monoclinic MgMnP2O7 [P21/c] was studied in r2SCAN+U, where its electron density of states mass equals 0.50 m_e, its effective density of conduction states at 300 K equals 8.8e+18 per cm³, its distance to the next conduction band of its spin equals 0.57 eV, its hole mass equals 11 m_e, its hole density of states mass equals 9.4 m_e and its effective density of valence states at 300 K equals 7.3e+20 per cm³.
cubic Ba2ScTaSe6 [Fm-3m] was studied in r2SCAN+rVV10, where its elastic constant (C11) equals 119 GPa, its elastic constant (C12) equals 39.6 GPa and its elastic constant (C44) equals 28.7 GPa.
Within r²SCAN, Ca2GdTaO6 [Pc] is found to have a field gradient Vzz (Gd) of -18.5 ×10²¹ V/m², a field gradient's asymmetry (Gd) of 0.96, a quadrupole coupling size (Gd) of 568 MHz, a highest NQR line (Gd) of 324 MHz, a field gradient Vzz (Ta) of -9.04 ×10²¹ V/m² and a field gradient's asymmetry (Ta) of 0.68.
tetragonal Cs2AmF8 [I4/mmm] was studied in r²SCAN, where its magnetisation equals 0.13 T.
orthorhombic Sc2ZrCoCu2Al3 [Amm2] was studied in r²SCAN (remark: metallic, and in good metals electrons carry most of the heat), where its bulk over shear modulus equals 2.18, its longitudinal sound speed equals 6.03 km/s, its transverse sound speed equals 3.22 km/s, its mean sound speed equals 3.60 km/s, its Debye temperature equals 422 K and its minimum lattice thermal conductivity equals 1.1 W/(m K).
Within r²SCAN, hexagonal Nd5Co21B4 [P6/mmm] is found to have a resistivity times mean free path along worst axis of 26.1 ×10⁻¹⁶ Ω m² and a spin polarisation of current of 53 %.
Within r²SCAN, YRhCu4 [F-43m] is found to have a volume of 14.1 Å³ per atom.
tetragonal Na3AmF8 [I4/mmm] was studied in r²SCAN, where its electrons per atom (filled shells, Am 6d) equals 1.2, its band centre from the valence band top (filled shells, Am 6d) equals -3.44 eV, its electrons per atom (filled shells, Am 5f) equals 5.5, its band centre from the valence band top (filled shells, Am 5f) equals -1.86 eV, its electrons per atom (filled shells, F 2p) equals 5.5 and its band centre from the valence band top (filled shells, F 2p) equals -2.20 eV.
Within r²SCAN, Ti2SnS [R3m] is found to have a field gradient Vzz (Sn) of -21.5 ×10²¹ V/m², a field gradient's asymmetry (Sn) of 0.00, a field gradient Vzz (S) of -0.39 ×10²¹ V/m², a field gradient's asymmetry (S) of 0.00, a quadrupole coupling size (S) of 0.659 MHz and a highest NQR line (S) of 0.329 MHz.
hexagonal Pd2ZrIn [P63/mmc] was studied in r²SCAN, where its quadrupole coupling size (Zr) equals 29.8 MHz, its highest NQR line (Zr) equals 8.94 MHz, its field gradient Vzz (In) equals 20.4 ×10²¹ V/m², its field gradient's asymmetry (In) equals 0.00, its quadrupole coupling size (In) equals 382 MHz and its highest NQR line (In) equals 63.6 MHz.
LiSrGaN2 [C2/m] was studied in r²SCAN, where its formation energy equals -0.75 eV per atom.
Within r²SCAN, tetragonal Y2TaPt9 [P4/mmm] is found to have a states at the Fermi level of 0.30 per eV per atom.
Within r2SCAN+rVV10, trigonal TiP2O6F2 [P-3m1] is found to have an electron mass (in the ab plane) of 1.2 m_e and an electron mass (along c) of 31 m_e.
anti-Th3P4-type Nd4Sb3 was studied in r2SCAN+rVV10, where its nearest neighbours (Nd–Sb) equals 3.15 Å.
hexagonal Cr4ZnGeC2 [P-6m2] was studied in r²SCAN, where its bulk modulus equals 119 GPa.
Within r²SCAN, tetragonal V4FeNi5 [P4/mmm] is found to have a resistivity times mean free path along worst axis of 25.0 ×10⁻¹⁶ Ω m².